Calculated properties

diamond cubic Si (#227), B_{Si}-Au_{Si}, charge 0, spin 1, about C1 symmetry, nucleus: Si with 4 Si at 2.35 to 2.36 Å, 6.82 Å from the atom with the most spin | r2SCAN on HSE06 geometries (remark: the ground state is unsure; the isotropic part lacks core polarization) | Fermi-contact hyperfine coupling a for silicon-29 -13.3 MHz | axial component b of the ²⁹Si hyperfine tensor (A∥ = a + 2b) -2.36 MHz